Q: What does GLLB-SC give for zinc-blende CdS (space group F-43m) (+1.5% biaxial strain in the (110) plane)?
A: The calculated E_g^dir is 2.210 eV.
In the lab, unstrained CdS (zincblende, F-43m) shows a band gap of 2.4 eV (300 K, direct).

Q: What does GW (G₀W₀@PBE) give for GaInBN₃ (space group Cm)?
A: The calculated E_g^dir is 2.249 eV.

Q: What does HSE06@PBE give for Na₂O (space group Fm-3m) (+1.6% (110) biaxial strain)?
A: The calculated E_g^dir is 3.384 eV.

Task: estimate the r²SCAN result for marcasite-type OsP₂ (under uniaxial strain of -0.8% in the [010] direction).
Answer: calculated E_g^dir 1.194 eV